First-principles data

## AgPd₈Zn₂ in No. 71, (010) surface plane, slab thickness = 10.3 Å
r²SCAN+SOC results
work function φ: 4.83 eV

## ordered VMoS₂Te₁.₅Se₀.₅ in No. 6
rev-vdW-DF2 results
electronic density of states near the Fermi level (within about 0.4 eV): 0.374 states/eV per atom
spin polarisation of the electronic states near the Fermi level: -22.52 %
maximum site-projected spin moment: 0.715 μ_B
VMoS₂Te₂–VMoS₂Se₂ mixing energy (R3m endmembers as reference): 4.494 meV per atom

## F₆HfMn in No. 225, neutral point defect Hf_{Mn}, 32-site supercell
r²SCAN results
average outward displacement of the defect's nearest neighbors: -0.020 Å
largest host-atom relaxation distance: 0.020 Å

## Cd4Se3Te in P-4m2, neutral Te-on-Se antisite (site 2 of 2), 32-atom cell, from the pure elements
vdW-DF-cx results
remark: doubtful: it includes the strain energy of another functional's geometry
E_form: 0.57 eV

## RhSi2 in C2/m, Ni substituting for Rh, 1 in 12
HSE06 results
remark: doubtful
electronic density of states near the Fermi level (within about 0.4 eV): 0.183 states/eV per atom

## Ge₄Ni₃Pd₄Ti in No. 111
HISS results
magnetic moment per atom: 0.24 Bohr magnetons per atom

## ZnTa2O6 in P42/mnm, Re substituting for Ta, 1 in 8
r²SCAN results
remark: doubtful
maximum site-projected spin moment: 1.081 μ_B

## BaCoH₆K in No. 216, neutral point defect Hᵢ, vs. pure elements, 36 atoms/cell
PET-OMat-S (machine-learned potential) results
E_form: 0.81 eV

## AuGa₂Pt₂ in No. 127, (100) surface plane, slab thickness = 7.4 Å
MS-B86bl results
calculated VBM–CBM gap: 0.00 eV

## ordered Ga₀.₄Al₀.₆As₀.₂Sb₀.₈ in No. 8, (010) surface plane, slab thickness = 4.3 Å
LDA results
remark: doubtful: it includes the strain energy of another functional's geometry
specific surface energy: 0.59 J m-2

## HfNb4C3 in P63/mmc, Zr substituting for Hf, 25% Zr
HSE06 results
electronic density of states near the Fermi level (within about 0.4 eV): 0.397 states/eV per atom

## Cu₃Ta₂ in No. 139, point defect Ni_{Cu} (next to 8 Cu and 4 Ta), 1 of 15 replaced
MS-B86bl results
electronic density of states near the Fermi level (within about 0.4 eV): 0.774 states/eV per atom